gaseous Ag(hfac)(C2H4), hfac: hexafluoroacetylacetonato / PBE0-D3(BJ) / Ag-O bond distance, center to ligand: 2.186 Å / Ag-C bond distance, center to ligand: 2.202 Å / IAO atomic charge at the Ag centre: 0.82 e / net Bader charge on the Ag center: 0.67 e